Simulation summary

LDA run on PbAl2TiO6 [No. 123] finished: theoretical smallest direct gap = 0.976 eV
HSEsol run on GaIn2BN4 [No. 6] finished: theoretical smallest direct gap = 1.789 eV